First-principles data

When La3Ni2Cu4 [C2/m] is calculated with DFT-r2SCAN, the Re ε_r at 633 nm wavelength is -4.2 and the ε_2 at 633 nm is 18.
When Ti₆Bi₂N [P3̄m1] is calculated with DFT-r2SCAN, the Re ε_r at 633 nm wavelength is 1.0 and the ε_2 at 633 nm is 19.
We ran DFT-r2SCAN on La₃Ru₂Pd [P4/mmm] and found that its Re ε_r at 633 nm wavelength is 1.3 and its ε_2 at 633 nm is 22.
We ran DFT-r2SCAN on Mg₃NiRh₂Zn₃ [P6̄2m] and found that its Re ε_r at 633 nm wavelength is -8.5 and its ε_2 at 633 nm is 16.
We ran r²SCAN+rVV10 on Ba₂SrBi₂ [P4/mbm] and found that its Re ε_r at 633 nm wavelength is 13 and its ε_2 at 633 nm is 7.0.
When Sr2PtGaN [P21/m] is calculated with DFT-r2SCAN, the Re ε_r at 633 nm wavelength is 2.6 and the ε_2 at 633 nm is 1.9.
When MgTaMn₄ [F4̄3m] is calculated with DFT-r2SCAN, the Re ε_r at 633 nm wavelength is -5.9 and the ε_2 at 633 nm is 30.
When Na2Cu2ZrSe4 [C2/m] is calculated with DFT-r2SCAN, the Re ε_r at 633 nm wavelength is 6.3 and the ε_2 at 633 nm is 11.
We ran DFT-r2SCAN on BaMgAu₄In₂ [R3̄m] and found that its Re ε_r at 633 nm wavelength is -5.5 and its ε_2 at 633 nm is 23.
We ran DFT-r2SCAN on Hf₂ZrCu₆ [P6/mmm] and found that its Re ε_r at 633 nm wavelength is -14 and its ε_2 at 633 nm is 26.
When Ta4VRu3 [Pmmm] is calculated with DFT-r2SCAN, the Re ε_r at 633 nm wavelength is 5.3 and the ε_2 at 633 nm is 31.
We ran DFT-r2SCAN on BaPtAg₂ [R3m] and found that its Re ε_r at 633 nm wavelength is 0.07 and its ε_2 at 633 nm is 8.2.
When La2Cu3ZnGa4 [P-4m2] is calculated with DFT-r2SCAN, the Re ε_r at 633 nm wavelength is -3.1 and the ε_2 at 633 nm is 14.
When Ni₂IrSi [Fmmm] is calculated with DFT-r2SCAN, the Re ε_r at 633 nm wavelength is 2.4 and the ε_2 at 633 nm is 26.
When Hf4AuInC2 [P-6m2] is calculated with DFT-r2SCAN, the Re ε_r at 633 nm wavelength is 1.6 and the ε_2 at 633 nm is 14.
When La₄As₃F [Cmmm] is calculated with r²SCAN+rVV10, the Re ε_r at 633 nm wavelength is 7.1 and the ε_2 at 633 nm is 3.7.